Hf4TaC5 in I4/m was studied in RPA@r²SCAN, where its E_f equals -1.0 eV atom⁻¹.
Within r²SCAN+D3(BJ), C11H20P2O3 in P1 (remark: doubtful: the cell isn't fully relaxed) is found to have an E_f of -0.3 eV atom⁻¹.
Within SOGGA, CaAu4In2Sn in R-3m is found to have an E_f of -0.3 eV atom⁻¹.
Within PET-MAD-S 1.6 (machine-learned potential), V3Zn2 in I4/mmm is found to have an E_f of -0.1 eV atom⁻¹.
Ti3VSiC2 in Cmcm was studied in vdW-DF3-opt2, where its E_f equals -0.8 eV atom⁻¹.
Sr2IrPt3Tl4 in P-4m2 was studied in PET-OMAD-S (machine-learned potential), where its E_f equals -0.2 eV atom⁻¹.
Ba2NiF6 in I4/mmm was studied in mBEEF (remark: doubtful: it includes the strain energy of another functional's geometry), where its E_f equals -3.5 eV atom⁻¹.
K2CAs2 in C2/m was studied in optB88-vdW, where its E_f equals -0.1 eV atom⁻¹.